monoclinic Al<sub>3</sub>YN<sub>4</sub> (space group Cm), F interstitial defect, chemically ordered alloy / DFT-HSE06 (remark: the guest may have taken a host atom's site; this charge state isn't settled) / r<sub>min</sub>(F–Al), charge state q = +3: 1.91 Å